First-principles data

Crystal, Space group, Functional, Bulk modulus [GPa]
Ru₅Ni, "P6̄m2, #187", PET-OMat-S (machine-learned potential), 274
Sn2PtSe6, P-3m1, rev-vdW-DF2, 40
ScCu₂Al₃, "P6/mmm, #191", PET-OMat-S (machine-learned potential), 98
NbNi₂In, "P4/mmm, #123", DFT-PBEsol, 151